DFT results

SiH4* → SiH3* + H* on Co/Si-terminated CoSi(100) with 1.3 iPr-amd per nm², 1.56 nm² cell, iPr-amd: N,N'-diisopropylacetamidinate / rev-vdW-DF2 (remark: this method missed its lab check on clean surfaces' barriers; the saddle has no imaginary mode on a rigid slab; the saddle is mainly another motion than the bond's breaking) / reverse activation barrier from the separately adsorbed products 0.52 eV / apparent activation energy relative to the gas-phase reactant -1.09 eV
α-germanium, Ru at a substitutional site, at the measured lattice, charge -1, spin 1/2, about C3v symmetry, nucleus: Ge with 4 Ge at 2.44 to 2.45 Å, 10.16 Å from the atom with the most spin, mean of 3 alike / r2SCAN on HSE06 geometries (remark: sensitive to the k-mesh; the isotropic part lacks core polarization) / ⁷³Ge Fermi contact hyperfine interaction -11.0 MHz / anisotropic ⁷³Ge hyperfine coupling constant b (A∥ = a + 2b) -0.32 MHz